Calculated properties

With HSE06@PBE, we obtain for the (1 0 0) Al₃B₂P₅ surface (Imm2) (5.4 Å thick film) a theoretical minimum vertical band gap of 0.750 eV.